Simulation summary

Task: estimate the AM05 result for CaClCsI3Rb in Imm2 (remark: doubtful: it includes the strain energy of another functional's geometry).
Answer: ΔH_mix relative to Cs2CaClI3 (Immm) and Rb2CaClI3 (Immm) 0.544 meV per atom